DFT results

ωB97M-V//r2SCAN+rVV10 gives the reaction [C6H7N]* + MoO2Cl2 → [C6H7N]·MoO2Cl2 at a full inhibitor layer of aniline (bound by aniline → aniline*; 0.9 per nm²) on a-Al2O3 surface covered with fluorine at 7.2 atoms/nm² (simulation cell cross-section 1.11 nm²) (remark: not checked against measurements; one patch of a glass that a learned potential made; the slab has a lower form) a ΔE‡ relative to the separated reactants of 0.50 eV, an activation energy E_a referenced to the adsorbed state of 1.46 eV, a final-state energy with products adsorbed, relative to reactants at infinite separation of 0.50 eV and a ΔE_r for non-interacting reactants going to non-interacting products of 1.50 eV. r2SCAN+rVV10 predicts that the reaction O-H* + Hf(OtBu)4 → O-Hf(OtBu)3* + tBuOH (Hf(OtBu)4 = tetrakis(tert-butoxo)hafnium) at a full inhibitor layer of trimethoxy(propyl)silane (bound by Si(nPr)(OMe)3 + H* → SiC5H13O2* + CH4O; 2.5 per nm²) on amorphous HfO2 with 6.7 OH per 100 Å² of surface (simulation cell cross-section 1.19 nm²) (remark: not checked against measurements; from a constrained structure, not a true saddle; one patch of a glass that a learned potential made) has a ΔE‡ relative to the separated reactants of 3.38 eV and a ΔE_TS = E_TS(with inhibitor) − E_TS(without inhibitor), best site on each surface of 5.46 eV.